Simulation summary

formula, case, theory, shortest O(adsorbate)-W(surface) bond length [angstrom]
"Si(nPr)(OMe)3 adsorbed on W(110), with half a layer of O in threefold hollows (2×1)", "adsorbed without dissociation, 0.59/nm²", vdW-DF2, 2.64